DFT results

Si: the Si(001) surface with 1 B and 2 Ga added, structure abf0f1; r2SCAN; E − E_start -3.54 eV